DFT results

Calculations on ordered NbAs0.5P0.5 [Pc, no. 7] (uniaxial strain ε = +1.5% along [010]) with DFT-PBE yield a V/N of 17.0 Å^3/atom.
With r2SCAN+rVV10, we obtain for V5B2Si [I4/mcm] (-1.2% uniaxial strain along [100]) a calculated band gap of 0.00 eV.
Calculations on Ti2CN [P-6m2, no. 187] with DFT (LDA) yield a mean density of states in a window of roughly ±0.2 eV centred on EF of 0.355 states/eV per atom.
With PET-OMAD-S (machine-learned potential), we obtain for Na2Mg5Sn3 [I4/mmm, no. 139] an elastic constant C44 of 10.77 GPa.